Simulation summary

Within PBE+D3(BJ), InGa5S6 [Cm, No. 8] (on the lattice of InGa5Se6) is found to have a computed energy band gap of 0.73 eV.

GeBi2S2Te2 [I-4m2, No. 119] (at 2 GPa) was studied in HSE (remark: doubtful: the step to a band edge, which was taken from another method's bands, may not hold here), where its computed energy band gap equals 0.00 eV.